compound; system; theory; lowest Wiberg bond order from Cu to the ligand's phenolic O; highest Wiberg bond order from Cu to the ligand's phenolic O
[Cu(C₆H₄O₂)₂]³⁻(aq); "roughly seesaw, singlet, ligand bound by 4 phenolic O; ligand, in any protonation state: catecholate"; ωB97M-V/SMD//B3LYP-D4 with no outer waters; 0.06; 0.21